DFT results

## hexagonal Hf₅ZnSb₃ in P6₃/mcm, #193, ion: Zn, by: vacancy, directions: 1
r2SCAN (on a learned potential's structures, which DFT didn't relax again where its forces were small, with any size correction from that potential's own relaxations) results
migration barrier for Zn by vacancies along the easiest path: 1.99 eV